{"formula": "(SF3)(BF4)", "sg": "R3m", "case": "(11-20) surface", "xc": "r²SCAN+rVV10", "surface energy per unit area [J/m²]": 0.1}
{"formula": "NdCuSb2", "sg": "P4/nmm", "case": "(201) surface", "xc": "r²SCAN", "surface energy per unit area [J/m²]": 0.9}
{"formula": "Sr2SnO4 (strontium orthostannate)", "sg": "P42/ncm, tetragonal", "case": "(001) facet", "xc": "r²SCAN", "surface energy per unit area [J/m²]": 0.8}
{"formula": "LiZnPSe4", "sg": "I-4", "case": "(301) surface", "xc": "r²SCAN+rVV10", "surface energy per unit area [J/m²]": 0.4}